Simulation summary

[r2SCANh] Ca4Al6O12Te in I-43m (remark: without LO-TO splitting): maximum zone-center phonon frequency (no LO-TO splitting) = 924 cm^-1
[hybrid DFT (HSE06)] Sm3AuO6 in P-1 (remark: without LO-TO splitting): maximum zone-center phonon frequency (no LO-TO splitting) = 657 cm^-1
[r2SCANh] rhombohedral BiO₃Tl in R3c, no. 161 (remark: without LO-TO splitting): maximum zone-center phonon frequency (no LO-TO splitting) = 563 cm^-1
[r2SCAN0] K3Ca2SbO6 in C2/m (remark: without LO-TO splitting): maximum zone-center phonon frequency (no LO-TO splitting) = 606 cm^-1
[hybrid DFT (HSE06)] rhombohedral AlCdSbTe in R3m, no. 160 (remark: without LO-TO splitting): maximum zone-center phonon frequency (no LO-TO splitting) = 305 cm^-1
[r2SCANh] HfSnO4 in Cmmm (remark: without LO-TO splitting): maximum zone-center phonon frequency (no LO-TO splitting) = 792 cm^-1
[DFT (r2SCAN)] SrGd2O4 in Pnma (remark: without LO-TO splitting): maximum zone-center phonon frequency (no LO-TO splitting) = 601 cm^-1
[r2SCANh] rhombohedral Ba₃O₉W₂ in R3̄c, no. 167 (remark: without LO-TO splitting): maximum zone-center phonon frequency (no LO-TO splitting) = 884 cm^-1